{"compound": "BaSe₃", "space_group": "P4̄2₁m, no. 113", "method": "r2SCAN+rVV10", "electron density-of-states effective mass [m₀]": 0.85, "m*_e along the lightest axis [m₀]": 0.48, "electron effective mass in the heaviest direction [m₀]": 0.90, "energy separation to the next conduction band at the CBM [eV]": 0.34, "hole DOS mass [m₀]": 3.24, "hole effective mass in the lightest direction [m₀]": 1.89}
{"compound": "CaZn₂N₂", "space_group": "P3̄m1, no. 164", "method": "r2SCAN", "electron density-of-states effective mass [m₀]": 0.16, "m*_e along the lightest axis [m₀]": 0.17, "electron effective mass in the heaviest direction [m₀]": 0.17, "energy separation to the next conduction band at the CBM [eV]": 2.59, "hole DOS mass [m₀]": 1.37, "hole effective mass in the lightest direction [m₀]": 0.58}
{"compound": "Ag₂HgI₄", "space_group": "I4̄, no. 82", "method": "r2SCAN", "electron density-of-states effective mass [m₀]": 0.29, "m*_e along the lightest axis [m₀]": 0.30, "electron effective mass in the heaviest direction [m₀]": 0.32, "energy separation to the next conduction band at the CBM [eV]": 2.31, "hole DOS mass [m₀]": 2.10, "hole effective mass in the lightest direction [m₀]": 0.99}
{"compound": "AgGaTeSe", "space_group": "Cc", "method": "r2SCAN+rVV10", "electron density-of-states effective mass [m₀]": 0.09, "m*_e along the lightest axis [m₀]": 0.09, "electron effective mass in the heaviest direction [m₀]": 0.11, "energy separation to the next conduction band at the CBM [eV]": 1.56, "hole DOS mass [m₀]": 0.45, "hole effective mass in the lightest direction [m₀]": 0.20}
{"compound": "PbZrO3", "space_group": "Amm2", "method": "r2SCAN", "electron density-of-states effective mass [m₀]": 0.59, "m*_e along the lightest axis [m₀]": 0.34, "electron effective mass in the heaviest direction [m₀]": 0.43, "energy separation to the next conduction band at the CBM [eV]": 1.16, "hole DOS mass [m₀]": 0.71, "hole effective mass in the lightest direction [m₀]": 0.40}
{"compound": "SnI₂·2H₂O", "space_group": "I4̄m2, no. 119", "method": "r2SCAN", "electron density-of-states effective mass [m₀]": 2.22, "m*_e along the lightest axis [m₀]": 0.16, "energy separation to the next conduction band at the CBM [eV]": 0.02, "hole DOS mass [m₀]": 0.76, "hole effective mass in the lightest direction [m₀]": 0.09, "separation ΔE between the top valence band and the next lower band at the hole band edge [eV]": 1.80}
{"compound": "InSbSe", "space_group": "P3m1, no. 156", "method": "r2SCAN+rVV10", "electron density-of-states effective mass [m₀]": 0.07, "m*_e along the lightest axis [m₀]": 0.03, "electron effective mass in the heaviest direction [m₀]": 0.13, "energy separation to the next conduction band at the CBM [eV]": 1.42, "hole DOS mass [m₀]": 0.51, "hole effective mass in the lightest direction [m₀]": 0.05}
{"compound": "rhombohedral SbI3", "space_group": "R-3", "method": "r2SCAN+rVV10", "electron density-of-states effective mass [m₀]": 3.84, "m*_e along the lightest axis [m₀]": 0.89, "electron effective mass in the heaviest direction [m₀]": 1.31, "energy separation to the next conduction band at the CBM [eV]": 0.18, "hole DOS mass [m₀]": 5.55, "hole effective mass in the lightest direction [m₀]": 1.97}
{"compound": "AuI", "space_group": "I4₁/amd, no. 141", "method": "r2SCAN+rVV10", "electron density-of-states effective mass [m₀]": 0.23, "m*_e along the lightest axis [m₀]": 0.19, "electron effective mass in the heaviest direction [m₀]": 0.26, "energy separation to the next conduction band at the CBM [eV]": 0.71, "hole DOS mass [m₀]": 1.23, "hole effective mass in the lightest direction [m₀]": 0.77}
{"compound": "kotoite-type Mg₃(BO₃)₂", "method": "r2SCAN", "electron density-of-states effective mass [m₀]": 0.46, "m*_e along the lightest axis [m₀]": 0.37, "electron effective mass in the heaviest direction [m₀]": 0.53, "energy separation to the next conduction band at the CBM [eV]": 0.96, "hole DOS mass [m₀]": 7.96, "hole effective mass in the lightest direction [m₀]": 2.18}
{"compound": "Ba2Mn2OSe2F2", "space_group": "I4/mmm", "method": "r2SCAN", "electron density-of-states effective mass [m₀]": 1.17, "m*_e along the lightest axis [m₀]": 0.73, "electron effective mass in the heaviest direction [m₀]": 8.54, "energy separation to the next conduction band at the CBM [eV]": 0.07, "hole DOS mass [m₀]": 5.77, "hole effective mass in the lightest direction [m₀]": 1.68}
{"compound": "Li₂TeO₃", "space_group": "P2₁/c, no. 14", "method": "r2SCAN+rVV10", "electron density-of-states effective mass [m₀]": 3.99, "m*_e along the lightest axis [m₀]": 1.17, "electron effective mass in the heaviest direction [m₀]": 2.27, "energy separation to the next conduction band at the CBM [eV]": 0.19, "hole DOS mass [m₀]": 2.81, "hole effective mass in the lightest direction [m₀]": 1.63}
{"compound": "Sn₃OS₂", "space_group": "Cmcm, no. 63", "method": "r2SCAN+rVV10", "electron density-of-states effective mass [m₀]": 0.41, "m*_e along the lightest axis [m₀]": 0.23, "electron effective mass in the heaviest direction [m₀]": 0.57, "energy separation to the next conduction band at the CBM [eV]": 0.87, "hole DOS mass [m₀]": 1.17, "hole effective mass in the lightest direction [m₀]": 0.14}
{"compound": "Ag₃CuS₂", "space_group": "Pmmn, no. 59", "method": "r2SCAN", "electron density-of-states effective mass [m₀]": 0.708, "m*_e along the lightest axis [m₀]": 0.376, "electron effective mass in the heaviest direction [m₀]": 0.725, "energy separation to the next conduction band at the CBM [eV]": 0.96, "hole DOS mass [m₀]": 0.799, "hole effective mass in the lightest direction [m₀]": 0.265}
{"compound": "monoclinic InSe", "method": "r2SCAN+rVV10", "electron density-of-states effective mass [m₀]": 0.53, "m*_e along the lightest axis [m₀]": 0.14, "electron effective mass in the heaviest direction [m₀]": 0.60, "energy separation to the next conduction band at the CBM [eV]": 1.84, "hole DOS mass [m₀]": 0.67, "hole effective mass in the lightest direction [m₀]": 0.18, "measured": "InSe (hexagonal): hole mass = 0.5 m_e (in the basal plane); InSe (phase not stated): electron mass = 0.143 m_e"}
{"compound": "K₂Pb₂Ge₂O₇", "space_group": "P3̄, no. 147", "method": "r2SCAN", "electron density-of-states effective mass [m₀]": 0.965, "m*_e along the lightest axis [m₀]": 0.482, "electron effective mass in the heaviest direction [m₀]": 1.065, "minimum vertical separation between the two lowest conduction bands near the CBM [eV]": 2.06, "hole DOS mass [m₀]": 4.335, "hole effective mass in the lightest direction [m₀]": 1.683}